Computed values

We ran WC on Cu2CdSnTe2S2 (Fmm2, no. 42) (remark: doubtful: it includes the strain energy of another functional's geometry) and found that its energy of mixing from Cu2CdSnTe4 and Cu2CdSnS4 in the I-42m structure is 42.97 meV/atom.